crystal, symmetry, system, theory, remark, result
CuGaAl4Se8, P-42m, "(103) surface, ending in half a plane of CuGa over 2 Se", r2SCAN, -, vertical relaxation of surface copper (negative towards the centre of the slab) -0.99 Å; vertical relaxation of surface gallium (negative towards the centre of the slab) -0.16 Å
AgCu3O2, R-3m, "(0001) surface, ending in O over AgCu3", r2SCAN, -, isotropic surface stress f (tensile positive) 1.3 N/m
orthorhombic SrCaZnBi2, Cmc21, "V_Bi^{0} defect, Wyckoff position 4a at (0, 0.43, 0.51), Bi-rich limit", r²SCAN+rVV10, -, formation enthalpy 2.80 eV
diamond (C), -, nearest-neighbor V_C–H_i pair, HSE06, v_C–H_i(-3) may not be converged, μ_spin(q = -3) 0 Bohr magnetons
orthorhombic BaP10, Cmc21, "H_i defect, growth conditions giving the lowest defect formation energy", r²SCAN with HSE06 band edges, -, formation energy E_f of the defect with charge +1 for a Fermi level at the top of the valence band -0.20 eV; formation energy E_f of the defect with charge -1 for a Fermi level at the top of the valence band 3.02 eV
β-SiC, -, Mg_i defect, HSE06, further charges may be stable, (+1/+2) charge transition level above the VBM 2.06 eV; (+1/+2) charge transition level below the CBM 0.17 eV; (0/+1) charge transition level below the CBM 0.04 eV
Ag2InGaSe4, I-4, "Ag vacancy, site 2c at 0 0.5 0.25", HSE06, -, (-1/0) charge transition level above the VBM 0.05 eV; (-1/0) charge transition level below the CBM 1.13 eV
BaSm2PtO5, P4/mbm, "Pt on Sm's site, in the growth that favours it most", r²SCAN with HSE06 band edges, further charges may be stable, formation energy E_f of the defect with charge 0 for a Fermi level at the top of the valence band 2.57 eV; formation energy E_f of the defect with charge -1 for a Fermi level at the top of the valence band 3.73 eV; formation energy E_f of the defect with charge -2 for a Fermi level at the top of the valence band 5.96 eV; formation energy E_f of the defect with charge -3 for a Fermi level at the top of the valence band 8.54 eV
scheelite-type LuVO4, I41/a, "v_V^{0} defect, V-rich regime", r2SCAN, -, formation enthalpy 13.42 eV
tetragonal TbCu4Al8, I4/mmm, "(100) surface plane, outermost layer TbAl4, subsurface Al", r2SCAN, -, vacuum work function 3.99 eV
orthorhombic YCuS2, Pnma, "N_S defect, Wyckoff position 4c at (0.3, 0.25, 0.26), growth conditions giving the defect its lowest formation energy", r²SCAN with HSE06 band edges, further charges may be stable, formation energy E_f of the defect with charge +1 for a Fermi level at the top of the valence band 3.90 eV; formation energy E_f of the defect with charge -1 for a Fermi level at the top of the valence band 3.18 eV
cubic LiRhIn2, Fm-3m, "(111) surface plane, outermost layer Li, subsurface In and, on the other side, outermost layer In, subsurface Rh", r2SCAN, -, γ_avg 0.93 J m⁻²; average isotropic surface stress (positive = tensile) 1.7 N/m
SnGe3Te4, R3m, "(11-20) surface, ending in half a plane of Ge2Te2 over SnGeTe2", r²SCAN+rVV10, -, E_surf 0.42 J m⁻²
monoclinic Na2SnO3, C2/c, "(001) surface plane, outermost layer a half layer of Na, subsurface 3 O, from the bulk band edges", r2SCAN, -, ionisation energy 2.88 eV
rhombohedral TlDySe2, R-3m, Mg_Dy defect, HSE06, 4f levels left out, (-1/0) charge transition level above the VBM 0.00 eV; (-1/0) charge transition level below the CBM 1.70 eV
GaxSc1−xTaO4 (x = 0.25), P2/c, disordered solid solution, HSE06, -, theoretical VBM–CBM gap 5.48 eV
PdSeO3, P21/m, "N on O's site, site 2e at 0.29 0.25 0.94", r²SCAN+rVV10 with HSE06 band edges, -, number of unpaired electrons in the +1 charge state 0.00; number of unpaired electrons in the 0 charge state 1; number of unpaired electrons in the -1 charge state 0.00
monoclinic CsUVO6, P21/c, "(100) surface plane, outermost layer Cs, subsurface O, from the bulk band edges", r2SCAN, -, E_vac − E_CBM 3.06 eV
Ge5Si11, P1, "(010) surface, ending in Si over Ge, Si, Si and Ge", r2SCAN, -, vacuum work function 4.41 eV
tetragonal CuInGeSe4, I-4, "(100) surface plane, outermost layer a half layer of Se, subsurface a half layer of Se and CuInGe", r²SCAN+rVV10, -, occupied surface-state level above the bulk VBM 0.24 eV; isotropic surface stress f (tensile positive) -0.1 N/m
ThAs, Fm-3m, "(110) surface, ending in half a plane of ThAs over ThAs", r²SCAN+rVV10, -, isotropic surface stress f (tensile positive) 1.2 N/m
In7GaP8, F-43m, interstitial H, HSE06, further charges may be stable, (-1/+1) charge transition level above the VBM 1.31 eV; (-1/+1) charge transition level below the CBM 0.09 eV
Ni3Ge0.25Fe0.75, Pm-3m, disordered solid solution, r2SCAN, -, mean first-shell distance R for Ni–Ge pairs 2.50 Å; mean first-shell distance R for Ni–Fe pairs 2.49 Å
cubic AlN, F-43m, N_Al defect, r²SCAN with HSE06 band edges, -, (-2/-1) charge transition level above the VBM 4.51 eV; (-2/-1) charge transition level below the CBM 0.04 eV